Simulation summary

formula, symmetry, case, theory, remark, result
SnAgMg, F-43m, "neutral tin antisite on the silver site (Sn_Ag), 24-atom host supercell", r2SCAN meta-GGA, -, DOS within ~0.4 eV of EF 0.284 states/eV per atom
Zn₈Cu₃Ca₃, C2/m, "substitutional nickel on the zinc site (Ni_Zn) (5-fold site), sublattice concentration 1/16", BEEF-vdW, -, DOS within ~0.4 eV of EF 0.441 states/eV per atom
Zn₄LaMg₈, I4/mmm, "substitutional aluminum on the zinc site (Al_Zn) (site 1 of 2), sublattice concentration 1/16", OFR2, doubtful, DOS within ~0.4 eV of EF 0.329 states/eV per atom
WC-type HfS, P-6m2, "Cl substituting for S, 1 in 18", HISS, -, DOS within ~0.4 eV of EF 0.210 states/eV per atom
Au7Bi, Fm-3m, "neutral Au vacancy (next to 10 Au and 2 Bi), 32-atom cell", HSE06 hybrid DFT, -, DOS within ~0.4 eV of EF 0.287 states/eV per atom
alpha-tin monoxide, -, -, mBEEF, -, DOS within ~0.4 eV of EF 0.043 states/eV per atom
Ti3IrRh2, P4/mmm, "Mn substituting for Ti (next to 4 Ir, 4 Rh and 4 Ti), 1 in 12", GGA-PBEsol, -, DOS within ~0.4 eV of EF 0.956 states/eV per atom; spin polarization ratio near the Fermi energy -4.47 %; net spin magnetisation per cell 3.901 Bohr magnetons; maximum local spin moment 3.543 Bohr magnetons
Ta3Nb2N5, P-6m2, "C substituting for N (next to 6 Nb), 20% C", DFT-LDA, -, DOS within ~0.4 eV of EF 0.315 states/eV per atom
ZnTi₃N, P6₃/mmc, -, GGA-PBEsol, -, DOS within ~0.4 eV of EF 0.496 states/eV per atom
PdTa, P4/nmm, "substitutional aluminum on the tantalum site (Al_Ta), sublattice concentration 1/16", r2SCAN+SOC, -, DOS within ~0.4 eV of EF 0.473 states/eV per atom
NbNa₂F₆, P4₂/mnm, "substitutional tin on the niobium site (Sn_Nb), sublattice concentration 1/4", HSE06 hybrid DFT, -, DOS within ~0.4 eV of EF 0.237 states/eV per atom
GaIn₃P₂Sb₂, Pm, "neutral vacancy on the phosphorus sublattice (V_P) (next to 2 Ga and 2 In), 32-atom host supercell", GGA-PBEsol, -, DOS within ~0.4 eV of EF 0.220 states/eV per atom
orthorhombic calcium ferrate(IV), -, "neutral vacancy on the oxygen sublattice (V_O) (4-fold site), 40-atom host supercell", HSE06 hybrid DFT, "doubtful: the cells may differ in a second way, such as a distortion that only some of them made, so their differences needn't come from the stated change", DOS within ~0.4 eV of EF 0.060 states/eV per atom
PdIrTi₆, Pm-3, "substitutional silver on the iridium site (Ag_Ir), sublattice concentration 1/4", GGA-PBEsol, -, DOS within ~0.4 eV of EF 1.324 states/eV per atom
InPt₄Pd₄, I4/mmm, -, r2SCAN meta-GGA, -, DOS within ~0.4 eV of EF 0.951 states/eV per atom; shear modulus (VRH average) 59.85 GPa; Young's modulus (Voigt–Reuss–Hill average) 164.0 GPa; elastic stiffness coefficient c11 288.6 GPa; elastic stiffness coefficient c12 149.7 GPa; elastic stiffness coefficient c13 189.6 GPa
SnCuAg₂S₄, I-4, "neutral tin antisite on the silver site (Sn_Ag) (site 1 of 2), 32-atom host supercell", HSE12, -, DOS within ~0.4 eV of EF 0.272 states/eV per atom
AuCaF₄, I4/mcm, "neutral vacancy on the gold sublattice (V_Au), 24-atom host supercell", HSE03, "doubtful: the average over energy may be far from the value at the Fermi level itself, and can even change the other way", DOS within ~0.4 eV of EF 0.301 states/eV per atom
W2N3, P63/mmc, "P substituting for N (3-fold site), 1 in 24", r2SCAN+rVV10, -, DOS within ~0.4 eV of EF 0.317 states/eV per atom
GaAu₂Sr₅, Fmmm, "neutral vacancy on the gallium sublattice (V_Ga), 32-atom host supercell", GGA-PBEsol, doubtful: it relaxed to a cell whose proportions differ from the given one's by over 8%, DOS within ~0.4 eV of EF 0.808 states/eV per atom
Cr₂WV, P4/mmm, -, r2SCAN-L, -, DOS within ~0.4 eV of EF 0.641 states/eV per atom
δ-Al3Ni2, P-3m1, -, HSE06 hybrid DFT, -, DOS within ~0.4 eV of EF 0.216 states/eV per atom
AlGa₄La₅, P4/mmm, -, HSE06 hybrid DFT, -, DOS within ~0.4 eV of EF 0.368 states/eV per atom
GaNiIrMg, F-43m, "substitutional calcium on the magnesium site (Ca_Mg), Ca doping level: 25%", r2SCAN meta-GGA, -, DOS within ~0.4 eV of EF 0.392 states/eV per atom
InSc₂MgN, P4/mmm, "neutral magnesium antisite on the scandium site (Mg_Sc), 30-atom host supercell", r2SCAN+D3(BJ), -, DOS within ~0.4 eV of EF 0.246 states/eV per atom